First-principles data

According to HSE06-D3(BJ)//r²SCAN+rVV10, the reaction Zr* + F* + Sn(acac)2(g) → Zr(acac)* + SnF(acac)(g) at a top Zr atom (originally bonded to 6 F) on amorphous ZrF4 (1.39 nm² cell) (remark: not checked against measurements; one site of one small amorphous model) has an energy change on ligand uptake of -0.94 eV. At the r²SCAN+rVV10 level, the etch step HBr(g) → Br (on 1 Ga) + H (on 1 N) (HBr splitting its H-Br bond, starting over Ga and N) on bare GaN(10-10) slab (lateral cell size: 0.99 nm²) (remark: charges from the smooth valence density) shows a total QTAIM charge of the gas-derived atoms with the reaction products adsorbed of -0.12 e. At the PBEsol level, rutile TiO2 with 1 Ti replaced by Al and 1 O by F in a supercell of 8 formula units (lowest-energy arrangement considered, 0% biaxial epitaxial strain, (110) film, space group Cm, No. 8, ideal rutile axes ordered a ≤ b) (remark: not checked against measurements) shows a cell length a of 4.583 Å, a b-axis length of 4.583 Å, a c-axis length of 2.935 Å, a cell volume per formula unit of 30.81 Å³ and a maximum deviation of the cell angles from 90° of 1.0 degrees. At the rev-vdW-DF2 level, the reaction 3 MoO2I2(g) + SiH(CH3)3(g) → Mo(s) + 2 MoOI3(g) + SiO(g) + 3 CO(g) + 5 H2(g) (remark: this method missed its lab check, putting depositions too far uphill) shows a ΔE_el for the reaction of 9.12 eV, a reaction Gibbs energy at 200 °C with all gaseous species at partial pressures of 1 bar of 3.61 eV, a reaction Gibbs energy at 300 °C with all gaseous species at partial pressures of 1 bar of 2.67 eV and a reaction Gibbs energy at 400 °C with all gaseous species at partial pressures of 1 bar of 1.72 eV.